First-principles data

monoclinic C6H4F2 (difluorobenzene) (space group P21/c, No. 14) | HSE | calculated lowest direct bandgap 5.13 eV | calculated Eg^SOC 5.01 eV
C34H22F4 (space group P-1) | r2SCAN+rVV10 | splitting of the top two valence bands 0.84 eV
orthorhombic Pd3Cu2As (space group Cmmm, No. 65) | r²SCAN | volume 14.0 Å³/atom
NbPt9Al2 (space group P4/mmm) | r²SCAN | nearest-neighbour bond length d(Pt–Al) 2.70 Å | nearest-neighbour Pt–Pt distance 2.76 Å | nearest-neighbour bond length d(Nb–Pt) 2.77 Å
tetragonal GaRhMoO6 (space group P42nm, No. 102) | r²SCAN | Mo 4d electron count per atom (filled states) 3.3 | occupied Mo 4d band center relative to the valence band maximum -5.45 eV | O 2p electron count per atom (filled states) 4.8 | occupied O 2p band center relative to the valence band maximum -4.09 eV
Ni5ZnAl2 (space group I4/mmm) | r²SCAN | imaginary dielectric function ε2 (interband only) at 3 eV 7.6 | imaginary dielectric function ε2 (interband only) at 5 eV 10
orthorhombic Pb2BiAlS5 (space group Cmc21, No. 36) | r²SCAN | absolute value of the nuclear quadrupole coupling constant of aluminum 4.87 MHz | highest NQR transition frequency for Al 1.42 MHz
orthorhombic CaMg4Ga (space group Pmma, No. 51) | r²SCAN | Ca 3d PDOS at EF (states/eV/Ca atom) 0.55 | Ga 4s PDOS at EF (states/eV/Ga atom) 0.043 | Ga 4p PDOS at EF (states/eV/Ga atom) 0.36
rhombohedral CaBiTi(PO4)3 (space group R3c, No. 161) | r²SCAN | calculated minimum vertical band gap in the presence of SOC 1.84 eV
rhombohedral SmRhH6 (space group R-3m, No. 166) | r²SCAN | Sm 5d electron count per atom (filled states) 1.8 | occupied Sm 5d band center relative to the valence band maximum -3.30 eV | Rh 4d electron count per atom (filled states) 8.2 | occupied Rh 4d band center relative to the valence band maximum -2.74 eV | H 1s electron count per atom (filled states) 1.1 | occupied H 1s band center relative to the valence band maximum -3.80 eV
tetragonal Sc3RuPd2 (space group P4/mmm, No. 123) | r²SCAN | formation enthalpy -0.86 eV atom⁻¹
monoclinic Ti2Nb3Si4 (space group P21/c, No. 14) | r²SCAN | absorption cross section per particle volume (C_abs/V) for a small sphere immersed in water, 400 to 700 nm 14 μm²/μm³ | absorption cross section per particle volume (C_abs/V) for a small sphere immersed in water, 700 to 1350 nm 5.2 μm²/μm³
Nb3SI3Br3Cl (space group P3m1) | r2SCAN+rVV10 | electron density-of-states effective mass 3.8 mₑ | NC (300 K) 1.8e+20 per cm³ | energy separation between the two lowest conduction bands 0.78 eV | hole eff. mass 6.8 mₑ | effective hole mass for density of states calculations 16 mₑ | effective valence band density of states (300 K) 1.6e+21 per cm³
YSc2ZrO (space group P4/mmm) | r²SCAN | absorption cross section per particle volume (C_abs/V) for a small sphere immersed in water, 400 to 700 nm 20 μm²/μm³ | absorption cross section per particle volume (C_abs/V) for a small sphere immersed in water, 700 to 1350 nm 6.6 μm²/μm³
LaPtGaN (space group P4/nmm) | r²SCAN | elastic tensor component C11 173 GPa | elastic tensor component C12 111 GPa | elastic tensor component C13 106 GPa | elastic tensor component C33 250 GPa | elastic tensor component C44 63.9 GPa | elastic tensor component C66 77.8 GPa
rhombohedral Sr3MgIr8 (space group R3m, No. 160) | r²SCAN | Vzz at the Mg nucleus -0.24 ×10²¹ V/m² | ηQ(Mg) 0.00 | absolute value of the nuclear quadrupole coupling constant of magnesium 1.18 MHz | highest NQR transition frequency for Mg 0.354 MHz